Calculated properties

PBEsol run on Ba4Ta2O9 (space group P63/m), -2.4% uniaxial strain along [1-100] finished: low-frequency dielectric constant = 17.4
PET-OMat-S (machine-learned potential) run on hexagonal NiAuPd3In (space group P-6m2) finished: formation energy from the elements = -0.17 eV/atom
LDA run on orthorhombic HfTi2VO8 (space group C222), +1.6% equibiaxial strain in (100), other strain components zero finished: net magnetization = 0.08 μB/atom
PBEsol+SOC run on tetragonal TiMn2Mg (space group P4/mmm) (remark: doubtful) finished: net magnetization = 0.92 μB/atom
HSE06 run on orthorhombic BWO (space group Aea2), biaxial ε_∥ = -2%, (100) plane finished: computed lowest direct bandgap = 3.310 eV, harmonic mean of the directional hole effective masses = 5.701 m_e, E_strain = 4.550 meV/atom, average in-plane stress (σ_xx + σ_yy)/2 (tensile > 0) = -2.617 GPa
PET-MAD-S 1.6+D3(BJ) (machine-learned potential) run on monoclinic C12H12S4 (space group P21/c), under 0.5 GPa finished: lowest zone-center optical phonon frequency (negative if imaginary) = 16.79 cm^-1
PET-OMat-S (machine-learned potential) run on Ni2In3Bi (space group Fmm2) finished: lowest zone-center optical phonon frequency (negative if imaginary) = 77.24 cm^-1
r2SCAN+rVV10 run on monoclinic Sn4S2OSe3Te2 (space group Pm), +2.4% equibiaxial strain in (001), other strain components zero finished: average DOS within approximately ±0.4 eV of the Fermi level = 0.185 states/eV per atom, E_strain = 10.50 meV/atom, average in-plane stress (σ_xx + σ_yy)/2 (tensile > 0) = 2.757 GPa
r2SCAN+rVV10 run on tetragonal Ta4CoW5 (space group P4/mmm), lattice fixed to that of Ta4NbW5 finished: net magnetization = 0.21 μB/atom
PBEsol run on cubic Ti3MnPt12 (space group Im-3m) finished: net magnetization = 0.31 μB/atom
r²SCAN run on tetragonal VNb5Sn2 (space group P-4m2), biaxial ε_∥ = -0.8%, (100) plane finished: unit-cell parameter c = 5.224 Å, mass per unit volume = 8.643 g/cm3
r²SCAN run on orthorhombic Ti2MoN3 (space group Immm), under 3 GPa finished: first-shell N bond distance (max.) = 2.195 Å, relative volume change = -0.939 %